Simulation summary

| Crystal | Space group | System | Method | Result |
|---|---|---|---|---|
| orthorhombic intermetallic Pd<sub>2</sub>AuZn | Cmmm, no. 65 | - | HSE12+SOC | mean density of states in a window of roughly ±0.4 eV centred on E<sub>F</sub> 0.184 states/eV per atom |
| orthorhombic Ti<sub>2</sub>WMoS<sub>2</sub>Se<sub>6</sub> | Pmm2, no. 25 | +2% biaxial strain in the (010) plane | r²SCAN+D3(BJ) | mean density of states in a window of roughly ±0.4 eV centred on E<sub>F</sub> 0.502 states/eV per atom; strain energy 9.877 meV/atom; mean biaxial stress (tension positive) 3.746 GPa |
| HfAgGa | Amm2 | - | MS-B86bl | mean density of states in a window of roughly ±0.4 eV centred on E<sub>F</sub> 0.521 states/eV per atom |
| Ca2RhNiZn | Cm | - | SOGGA11 | mean density of states in a window of roughly ±0.4 eV centred on E<sub>F</sub> 0.667 states/eV per atom |